Computed values

Calculations on CaAg2Ge2 [No. 129] with DFT (r2SCAN) yield an electric field gradient (EFG) V_zz at calcium nuclei of 1.19 ×10²¹ V/m², a quadrupole asymmetry parameter for calcium of 0.00, a Ca NQCC (absolute value) of 1.18 MHz and a highest nuclear quadrupole resonance frequency of calcium of 0.252 MHz.